Simulation summary

Within PW91, CaPbTi2O5S [Amm2] is found to have an E_f of -2.60 eV atom⁻¹.
Within DFT (PBEsol), the Ti-Co-Cu compound TiCoCu2 [Pmmm] (remark: doubtful: it includes the strain energy of another functional's geometry) is found to have an E_f of -0.03 eV atom⁻¹.
CuNiZn2S8 [P-1] was studied in PET-OMat-S (machine-learned potential), where its E_f equals -0.27 eV atom⁻¹.
the Co-Pd-Ni compound Co2PdNi2 [I4mm] was studied in DFT-LDA, where its E_f equals 0.06 eV atom⁻¹.
KNi2In9 [P6/mmm] was studied in MACE-MPA-0 (machine-learned potential), where its E_f equals -0.13 eV atom⁻¹.
Within rev-vdW-DF2, Nb2CS2 [R-3m] is found to have an E_f of -1.05 eV atom⁻¹.
indium scandium aluminum nitride (In4ScAlN6) [Cm] was studied in DFT (PBE), where its E_f equals -0.38 eV atom⁻¹.
Within PET-OMAD-S (machine-learned potential), sodium scandium zinc nitride (NaScZn4N4) [P2/m] is found to have an E_f of -0.39 eV atom⁻¹.
NaLiVBiO6 [R3] was studied in revPBE, where its E_f equals -1.59 eV atom⁻¹.
Within r²SCAN+D4, BiSbSe3 [R3m] (remark: doubtful: it includes the strain energy of another functional's geometry) is found to have an E_f of -0.35 eV atom⁻¹.
InGa2Al3As2P4 [P1] was studied in MACE-MPA-0+D3(BJ) (machine-learned potential), where its E_f equals -0.41 eV atom⁻¹.
Within r2SCAN meta-GGA, zirconium silicide (Zr3Si2) [P4/mbm] (remark: doubtful: it includes the strain energy of another functional's geometry) is found to have an E_f of -0.93 eV atom⁻¹. Experiment gives it a formation enthalpy of -92 kcal/mol (tetragonal).